| Crystal | Symmetry | Functional | Net magnetic moment [μB per atom] |
|---|---|---|---|
| Ga2CdO2 | #164 | r2SCAN | 0.00 |
| V2TiN3 | #71 | r2SCAN | 0.00 |
| Zr5Sc4S9 | #187 | r2SCAN+rVV10 | 0.00 |
| Al4GeO8 | #14 | HSE06 | 0.00 |
| K2Se2O7 | #1 | r2SCAN | 0.00 |
| LaGeP2 | #127 | r2SCAN+rVV10 | 0.00 |
| TiO2 (titanium(IV) oxide) | #162 | r2SCAN+U | 0.00 |
| 2H-gallium monoarsenide | - | r2SCAN+rVV10 | 0.00 |